First-principles data

Crystal  Space group  System  Functional  Result
BaSrCoUO6  P-1  -  r2SCAN+U  O₂ evolution overvoltage 0.48 V; free energy change from *OH to *O 1.70 eV; OH* binding free energy ΔG_OH 0.20 eV; absolute deviation of the OH* → O* reaction free energy from 1.6 eV 0.10 eV
SbAsO4  P21/c  -  hybrid DFT (HSE06)  calculated min. direct gap 4.60 eV; density 5.02 g/cm3
Co7OsPt24 (1 1 1) surface  Pm-3m  slab: large  DFT (r2SCAN)  energy of adsorption of H2O (r²SCAN meta-GGA) -0.79 eV; energy of adsorption of NH3 (r²SCAN meta-GGA) -1.54 eV; ΔEad(H2O) − ΔEad(NH3) from DFT with r²SCAN 0.75 eV
GdBiO3  P42/m  -  DFT (r2SCAN)  atomic volume 18.0 Å^3/atom